Calculated properties

With r2SCAN, we obtain for a Zn atom (bonded to 4 O; 3.96 Å from the defect) at an O vacancy (charge 0; the missing O was bonded to 1 Ga and 3 Zn; nearest metals Zn at 1.6 Å, Ga at 1.6 Å, Zn at 2.4 Å, Zn at 2.4 Å and Ga at 3.2 Å) in amorphous gallium-zinc oxide (1:5 Ga:Zn) (remark: such values missed their lab check; a learned potential made the glass) a zinc-67 quadrupolar coupling C_Q of -13.2 MHz and a η (EFG) of 0.52.

With HSE06 on r2SCAN geometries, we obtain for a Zn atom (bonded to 4 O at 1.90 to 2.17 Å) in amorphous gallium-zinc oxide (1:2 Ga:Zn) (quenched sample no. 5, free of defects) (remark: such values missed their lab check; a learned potential made the glass) a zinc-67 quadrupolar coupling C_Q of -29.4 MHz.